DFT results

Calculations on Mg4SnSi3N8 [P3m1] with PBE yield a cell volume per atom of 12 Å3/atom. With r2SCAN+rVV10, we obtain for W3Ge2Si4 [I4/mmm] a mean density of states in a window of roughly ±0.4 eV centred on EF of 0.136 states/eV per atom. Calculations on the (100) surface of HfTiO4 [Pmma] (5.9 Å film) with PBE yield an ionisation energy of 6.5 eV. With r2SCAN, we obtain for ordered Zr0.4Ti0.6N [I4/mmm] a cell parameter a of 3.121 Å and a lattice parameter c of 21.93 Å. With revPBE+D3(BJ), we obtain for the (10-10) surface plane of In6SbAs2P3 [P31m] (19.5 Å slab) an ionisation energy of 4.6 eV. Calculations on the (11-20) surface plane of NaCrSe2 [R-3m] (3.7 Å slab) with SevenNet-0 (machine-learned potential) yield a surface energy σ of 0.3 J/m2. With PW91, we obtain for the (110) surface plane of MgEu [Pm-3m] (11.3 Å slab) (remark: doubtful) a mean density of states in a window of roughly ±0.2 eV centred on EF of 1.438 states/eV per atom and a spin polarization near the Fermi level of 41.30 %. Calculations on a Se-for-I substitution in Hg2AsI [R3m] (1 of 7 replaced) with LDA yield a substitution energy E_sub of 0.1 eV.